DFT results

Ba2AgAuO4 (C2/m, monoclinic) was studied in DFT-r2SCAN, where its formation energy from the elements equals -1.57 eV/atom. Ta2NbAsSb2 (Amm2, orthorhombic) was studied in DFT-r2SCAN, where its electronic DOS in a window of about ±0.2 eV centered on the Fermi energy equals 0.186 states/eV per atom. SrIrRhO6 (P312, trigonal) was studied in PBEsol+SOC (remark: doubtful), where its electronic DOS in a window of about ±0.2 eV centered on the Fermi energy equals 0.704 states/eV per atom and its largest atomic spin magnetic moment equals 0.028 μB. Within DFT-HSE06, ScSe (P-6m2) is found to have a calculated bandgap of 0.00 eV. Within vdW-DF-cx+U+SOC, ScZr2N3 (P-3m1, trigonal) (lattice fixed to that of YZr2N3) is found to have an electronic DOS in a window of about ±0.2 eV centered on the Fermi energy of 0.290 states/eV per atom. Mg2SeTe (P3m1, trigonal) (pressure: 1.5 GPa) was studied in mBEEF, where its calculated bandgap equals 2.85 eV. Sc2SeP (R-3m, rhombohedral) was studied in DFT-PBEsol, where its bulk elastic modulus equals 96 GPa. BaLaNO (R3m, rhombohedral) (+0.5% equibiaxial strain in (10-10)) was studied in DFT-PBEsol, where its V/N equals 19.4 Å³ per atom. Hf2TaN2 (R3m, rhombohedral) was studied in DFT-PBEsol, where its (ρλ)_c equals 19.44 10⁻¹⁶ Ω m². Within optPBE-vdW, In2GaTe2Se (P-3m1, trigonal) is found to have a formation energy from the elements of -0.33 eV/atom. Within DFT-r2SCAN, AgAsO2 (P21/m) (remark: doubtful: it relaxed to a cell whose proportions differ from the given one's by over 8%) is found to have a mean high-frequency relative permittivity of 5.334 and a long-wavelength refractive index n∞ averaged over polarisation directions of 2.309. YPd (Cmcm, orthorhombic) (uniaxial strain ε = -2.4% along [010]) was studied in WC, where its electronic DOS in a window of about ±0.2 eV centered on the Fermi energy equals 0.662 states/eV per atom and its average Fermi velocity equals 4.783 10⁵ m/s. Within DFT-PBEsol, CsSrP (P4/nmm) is found to have a V/N of 37.5 Å³ per atom. CoSi (cobalt monosilicide) (Pnma, orthorhombic) (+2.4% equibiaxial strain in (001), other strain components zero) was studied in MACE-MPA-0 (machine-learned potential), where its E_strained − E_unstrained equals 16.42 meV/atom and its average in-plane stress (σxx + σyy)/2 (tensile > 0) equals 8.883 GPa. Zr5TaSi4 (P4/m, tetragonal) was studied in PET-OMAD-S (machine-learned potential), where its elastic stiffness coefficient c44 equals 92.34 GPa, its Poisson's ratio νH in the Hill approximation equals 0.254, its longitudinal sound velocity vl (polycrystalline) equals 5.783 km/s, its transverse acoustic velocity vT in polycrystalline form equals 3.323 km/s and its Debye temperature from elastic constants equals 421.4 K. Within DFT-PBEsol, Y3IrNi2Al3 (P-62m, hexagonal) is found to have a frequency of the lowest Γ-point optical mode (negative values denote imaginary frequencies) of 92.81 1/cm, a basal-plane resistivity due to electron-phonon scattering at 300 K of 84.85 uOhm cm, a ρc (phonon-limited, 300 K) of 33.00 uOhm cm, a total EPC strength λ of 0.561 and an average distance an electron travels between collisions at 300 K of 2.790 nm. CaGeF6 (Fm-3m, cubic) was studied in DFT-HSE06, where its V/N equals 16.7 Å³ per atom. RuNi (P3m1, trigonal) was studied in DFT-r2SCAN, where its density equals 10.85 g/cc, its average nearest-neighbor distance equals 2.538 angstrom, its lattice parameter along the a axis equals 2.612 angstrom, its unit-cell parameter c equals 12.41 angstrom and its average Ni-site bond length (12 nearest neighbors) equals 2.575 angstrom. Within r2SCAN+SOC, HfZrRu2Sb2 (P-4m2, tetragonal) is found to have a V/N of 20.8 Å³ per atom. Y2VAsO8 (I-4m2, tetragonal) was studied in DFT-PBEsol, where its εs equals 10.6. Within HSE12, CaZrPd2 (P4/mmm) (remark: without LO-TO splitting) is found to have a highest-frequency Γ mode without LO–TO splitting of 199 1/cm. Within DFT-PBEsol, B5P2As2Sb (Imm2, orthorhombic) (remark: doubtful) is found to have a hole eff. mass (directional harmonic avg.) of 0.324 m_e. Hf5Ni3 (P4/mmm, tetragonal) was studied in r2SCAN-L, where its V/N equals 17.4 Å³ per atom. Co2SbAsS2 (P2_1, monoclinic) was studied in HISS, where its calculated min. direct gap equals 2.189 eV.